## H-modified Mo(110) (14.3 H nm⁻² added to the bare surface), recoil ejection of H from the surface, 3.303 eV H recoil perpendicular to and away from the surface, outermost site, 3 H–Mo surface bonds, cell area 0.84 nm², 0 K, one run
r2SCAN molecular dynamics results
magnetic moment from the spin density inside the H's atomic spheres at a simulation time of 2.2 fs: 0.00 Bohr magnetons
magnetic moment from the spin density inside the H's atomic spheres at a simulation time of 4.77 fs: 0.00 Bohr magnetons
magnetic moment from the spin density inside the H's atomic spheres at a simulation time of 8.28 fs: 0.00 Bohr magnetons
magnetic moment from the spin density inside the H's atomic spheres at a simulation time of 12.55 fs: 0.32 Bohr magnetons
magnetic moment from the spin density inside the H's atomic spheres at a simulation time of 21.03 fs: 0.36 Bohr magnetons

## H-modified Cu(111) (1.5 H nm⁻² added to the bare surface), recoil ejection of H from the surface, 2.719 eV H recoil perpendicular to and away from the surface, outermost site, 3 H–Cu surface bonds, cell area 0.66 nm², 0 K, one run
r2SCAN molecular dynamics results
magnetic moment from the spin density inside the H's atomic spheres at a simulation time of 2.43 fs: 0.00 Bohr magnetons
magnetic moment from the spin density inside the H's atomic spheres at a simulation time of 5.37 fs: 0.00 Bohr magnetons
magnetic moment from the spin density inside the H's atomic spheres at a simulation time of 9.68 fs: 0.28 Bohr magnetons
magnetic moment from the spin density inside the H's atomic spheres at a simulation time of 15.17 fs: 0.34 Bohr magnetons